First-principles data

When the vapor-phase oxidative addition (OA) step Mo(C6H6)(CO)2 + SiH4 → MoH(C6H6)(SiH3)(CO)2 is calculated with PBE0-D3(BJ)//ωB97X-D3(BJ) (remark: the same calculation in ωB97M-V missed its lab check on transition metals' reaction enthalpies; the bond is only partly broken in the product), the enthalpy of reaction at 298 K is -137.9 kJ mol⁻¹.
We ran PBE0-D3(BJ) on the gas-phase reaction SiI3OCH(CH2N(CH3)2)(CH3) → SiI2OCH(CH2N(CH3)2)(CH3) + I and found that its reaction enthalpy at 298 K is 245.1 kJ mol⁻¹ and its ΔS at 298 K and 1 bar is 134 J/(mol K).
We ran CCSD(T)//PBE0-D3(BJ) on the gas-phase reaction Sn(iBu)Cl3 → SnHCl3 + Me2C=CH2 (remark: not checked against measurements) and found that its reaction enthalpy at 298 K is 120.2 kJ mol⁻¹.
When the gas-phase insertion YCl3 + SiH2 → Y(SiH2Cl)Cl2 is calculated with CCSD(T)//ωB97X-D3(BJ) (remark: the same calculation in ωB97M-V missed its lab check on transition metals' reaction enthalpies; the bond is only partly broken in the product), the enthalpy of reaction at 298 K is -156.6 kJ mol⁻¹.